Calculated properties

When monoclinic BaAg2SiS2Te2 (C2) (+2.4% biaxial strain in the (001) plane, other dimensions held) is calculated with r2SCAN-L, the calculated smallest direct gap is 1.281 eV.
When hexagonal CaSn3O4 (P-62c) is calculated with PBEsol+D3(BJ) (remark: doubtful: the result may owe much to the strain of another method's geometry), the calculated smallest direct gap is 1.497 eV.
When unstrained BeSe (zincblende, F-43m) is measured, the smallest direct gap is 5.5 eV (direct gap at zone centre). When zinc-blende BeSe (F-43m) (+3.38% shear strain between [001] and [110]) is calculated with DFT-LDA, the calculated smallest direct gap is 3.813 eV.
When rhombohedral Nb2W2O11 (R-3m) is calculated with DD-r2SCANH, the calculated smallest direct gap is 4.670 eV.